1. amorphous SiO2 with 4.1 OH/nm², full inhibitor layer of imidazole (bound by imidazole → imidazole*), 1.45 nm² slab cell, inhibitor loading 4.8 molecules/nm²: r2SCAN+rVV10 (remark: one patch of a glass that a learned potential made; some protons have moved; the slab has a lower form; this layer may not form) average Bader partial charge of the largest surface-bound fragment of a molecule 0.14 e, shift in the slab cell's dipole moment on inhibitor coverage, relative to the uninhibited surface (positive end towards vacuum counted as positive) 0.62 e Å